the conversion of surface-bound CO to surface C and surface O on iridium (211) already carrying 9.1 CO per square nanometre (supercell area of 1.09 nm²) was studied in rev-vdW-DF2, where its d<sub>TS</sub>(C-O), breaking bond equals 2.17 Å, its magnitude of the TS imaginary frequency with the slab atoms held fixed equals 365 cm^-1, its net Bader charge of the adsorbate at the transition state equals -1.04 e and its ΔZPE‡ (forward) equals -0.09 eV.